Calculated properties

compound; space group; system; functional; result
triclinic SrBa2Si6; No. 2; neutral native Sr interstitial, 36-site supercell, all Δμ = 0 relative to the elemental phases; r2SCAN; E_f 3.98 eV
tetragonal ZnRu2Si; No. 123; (110) facet, 8.2 Å thick layer; PET-OMAD-S (machine-learned potential); surface energy γ 1.99 J/m2